Compound; Space group; System; Method; Volume [Å³ per atom]
orthorhombic Fe₂SeS₂; #59; -; r2SCAN+rVV10; 21.8
triclinic MnAg₂BaO₆; #2; -; DFT (r2SCAN); 14.5
ZnBeSe2; P-4m2; -; r2SCAN+rVV10; 19.7
orthorhombic Ti₂Hf₅B₂; #31; -; DFT (r2SCAN); 17.0
Hf4N3; R3m; -; DFT (r2SCAN); 13.2
orthorhombic Ga₂OC₂N₄; #36; -; r2SCAN+rVV10; 16.2
orthorhombic BiAgCs₂; #63; -; DFT (r2SCAN); 44.5
orthorhombic BiCs₅H₂; #65; -; r2SCAN+rVV10; 41.5
Fe4Co9Be3; P4/mmm; -; revTPSS; 10.1
monoclinic Ni₂Cu₂O₅; #12; -; r2SCAN+U; 9.7
triclinic NbBi₃O₅; #2; -; r2SCAN+rVV10; 17.9
FeRhAl2; P4/nmm; -; DFT (r2SCAN); 13.2
orthorhombic BiSnMn₂; #62; -; DFT (r2SCAN); 22.5
monoclinic MoNi₂S₅; #10; -; r2SCAN+rVV10; 16.8
tetragonal Sn₃Mn₅Zr₂; #139; -; DFT (r2SCAN); 19.0
monoclinic SnVAs₂; #8; -; r2SCAN+rVV10; 21.6
tetragonal Mn₂CoZn₂LiO₈; #96; -; r2SCAN+U; 9.7
tetragonal Ca₇Li₁₀K₂B₄₈F₁₂; #123; no spin; r2SCAN+rVV10; 10.0
triclinic TiHfAg₂O₅; #2; -; DFT (r2SCAN); 13.4
cubic IrBaP; #198; -; DFT (r2SCAN); 22.9
LiSr3OsO6; R-3c; -; r2SCANh; 13.6
monoclinic Mo₂ScBi₃O₁₂; #15; -; hybrid DFT (HSE06); 14.3
monoclinic Pd₅Ni₃Te; #12; -; DFT (PBEsol); 14.2
hexagonal TaSc₂N₃; #194; -; DFT (r2SCAN); 10.9